First-principles data

| Compound | Space group | Theory | Result |
|---|---|---|---|
| CeYBiO2 | I4mm, tetragonal | DFT (r2SCAN) | plasma energy 3.82 eV; r.m.s. Fermi speed 4.62 ×10⁵ m/s; figure of merit ρ0λ 22.8 ×10⁻¹⁶ Ω m²; minimum plasma frequency 0.41 eV; largest principal plasma frequency 4.66 eV; ρλ along the most favorable axis 15.3 ×10⁻¹⁶ Ω m² |
| ScPdCuGa | F-43m, cubic | DFT (r2SCAN) | average volume per atom 15 Å^3/atom |
| Ba5Sb2P | C2/c, monoclinic | r2SCAN+rVV10 | n(Ba 5p) per atom summed over filled states 6.0; EF-referenced center of mass of the occupied Ba 5p partial DOS -14.33 eV; n(Sb 5s) per atom summed over filled states 1.8; EF-referenced center of mass of the occupied Sb 5s partial DOS -8.76 eV; n(Sb 5p) per atom summed over filled states 4.9; EF-referenced center of mass of the occupied Sb 5p partial DOS -1.98 eV |
| C10H12CoN2O8S2 | C2/c, monoclinic | r2SCAN+rVV10 | spacing between the uppermost valence band and the next one of like spin 0.00 eV; ΔE to VB top of opposite spin 0.60 eV |
| AuAlS2 | Pccm, orthorhombic | r2SCAN+rVV10 | modulus of the sulfur nuclear quadrupole coupling e²Qq/h 8.38 MHz; highest zero-field quadrupole resonance frequency of the S nuclei 4.69 MHz |
| C12H32CaO19 | C2, monoclinic | r2SCAN+rVV10 | n(H 1s) per atom summed over filled states 0.5; centroid of the occupied H 1s PDOS (E_VBM = 0) -5.81 eV; n(C 2p) per atom summed over filled states 2.5; centroid of the occupied C 2p PDOS (E_VBM = 0) -5.18 eV; n(O 2p) per atom summed over filled states 4.8; centroid of the occupied O 2p PDOS (E_VBM = 0) -3.52 eV |
| Cs6H3IBr2 | C2/m, monoclinic | r2SCAN+rVV10 | electron DOS mass mde 0.54 m0; conduction band effective density of states Nc at 300 K 9.8e+18 cm^-3; E_CB2 − E_CB1 0.34 eV; effective mass (holes) 13 m0; mdh* 12 m0; VB effective density of states at 300 K 1e+21 cm^-3 |
| LiCoPtS4 | Imma | DFT (r2SCAN) | cohesive energy with SOC 4.02 eV atom⁻¹ |